| Formula | Space group | System | Method | Remark | Result |
|---|---|---|---|---|---|
| tetragonal Ni6IrCu | P4/nmm | - | r2SCAN | - | bulk modulus 225 GPa |
| tetragonal Ir4Ge5 | P-4c2 | (112) surface | r2SCAN | on (112), with the saddle 0.04 eV below the gas | barrier to splitting gaseous H2O in r2SCAN 0.00 eV |